DFT results

At the DFT-r2SCAN level, phosphorus on Al sites in the RuAl(110) / Ti-terminated TiN(111) coincidence interface (Γ = 1/1.64 atoms/nm², 13:21 interface supercell, twisted by 11.3°, TiN lattice strained 1.7% and -1.2%) (remark: not checked against measurements; an idealized interface, with no sites tried inside the TiN) shows a segregation energy from a substitutional site in bulk RuAl (negative if bound) (most stable site) of -0.71 eV.